Formula & Symmetry & Case & Theory & Remark & Result \\
\hline
Sb$_{2}$Te$_{3}$ & R-3m, rhombohedral & tetradymite structure, stretched along [0001] under uniaxial stress & r2SCAN+rVV10 & - & effective elastic modulus of the slowest sound wave at tensile strain ε = 8.8% 2.2 GPa \\
NiSi$_{2}$ & Fm-3m, cubic & CaF2-type, under pure shear stress on (001) along [110] & r2SCAN meta-GGA & past the first instability in r2SCAN & minimum acoustic wave modulus ρv_min² (31.5% shear strain) -0.7 GPa; minimum acoustic wave modulus ρv_min² (35% shear strain) -9.0 GPa; minimum acoustic wave modulus ρv_min² (38.5% shear strain) -17.3 GPa \\
ZrN & Fm-3m, cubic & tensile loading in the [111] direction, uniaxial stress state & r2SCAN meta-GGA & past the first instability in r2SCAN & effective elastic modulus of the slowest sound wave at tensile strain ε = 20% 11.4 GPa; effective elastic modulus of the slowest sound wave at tensile strain ε = 22.5% -13.8 GPa; effective elastic modulus of the slowest sound wave at tensile strain ε = 25% -38.2 GPa; effective elastic modulus of the slowest sound wave at tensile strain ε = 37.5% -127.2 GPa \\
RuSi & Pm-3m & in shear on (110) along [1-10], other stresses relaxed & r2SCAN meta-GGA & past the first instability in r2SCAN & minimum acoustic wave modulus ρv_min² (14% shear strain) 38.3 GPa \\